With hybrid DFT (HSE06), we obtain for monoclinic (P21/c) ZrO2 with V on 6.25% of the cation sites and N on 3.12% of the anion sites (stress-free, one quasi-random Zr30V2O62N2 cell) (remark: not checked against measurements) a one third of the trace of the optical dielectric tensor of 4.64.
Calculations on monoclinic HfO2, space group P21/c, doped with terbium (18.8% of cation sites) and containing 4.69% compensating oxygen vacancies (no applied stress, one SQS realization with cell contents Hf26Tb6O61) with DFT (LDA) (remark: not checked against measurements) yield a one third of the trace of the optical dielectric tensor of 4.80.